Calculations on C on Si's site in beta-Si3N4 (P63/m) (charge +1, spin 1/2, about Cs symmetry, nucleus: N with 3 Si at 1.73 to 1.75 Å, 2.77 Å from the atom with the most spin, mean of 2 alike) with PBEsol on HSE06 geometries yield an isotropic ¹⁴N hfcc of 5.30 MHz, a ¹⁴N dipolar HFCC A_dip (A∥ = A_iso + 2A_dip) of 5.02 MHz, a ¹⁴N nuclear quadrupole coupling constant of -1.53 MHz and a spin density integrated over the atom's Voronoi cell of 0.093 electrons.